crystal & symmetry & system & theory & result \\
\hline
VO & I-4m2 & - & BEEF-vdW & largest atomic spin magnetic moment 1.850 Bohr magnetons \\
RaAg2SiS4 & I222 & +3.6% shear strain between [010] and [001] & r²SCAN & directionally averaged hole effective mass (harmonic mean) 0.479 m_e; energy relative to the unstrained structure 1.208 meV atom⁻¹; tangential stress 0.456 GPa \\
rhombohedral Ga5N2PSb2 & R3m, no. 160 & using the Ga5N2PAs2 cell parameters & GGA-PBEsol & calculated band gap 0.00 eV \\
monoclinic La4As2SSe2 & C2/m, no. 12 & uniaxial [010] strain of -1% & r²SCAN & calculated band gap 0.00 eV \\